Within optB88-vdW, ordered Hf0.5Zr1.5S3 [C2/m] is found to have a density of states within about 0.2 eV of the Fermi level of 0.475 states/eV per atom.
A neutral W monovacancy (V_W) in W2Al5 [P4/mbm] (42-atom host supercell, W-rich regime) was studied in hybrid DFT (HSE06) (remark: doubtful: it includes the strain energy of another functional's geometry), where its formation energy equals 1.15 eV.